Ir(111) (A1)/IrAl(110) (CsCl prototype) heterojunction, stacking listed from the bottom, 15:8 coincidence supercell, up to 1.9% strain, close-packed rows aligned; DFT (PBEsol) (remark: the same calculation in r2SCAN missed its lab check; an idealized interface); W_adh, IrAl on Ir 4.33 J/m²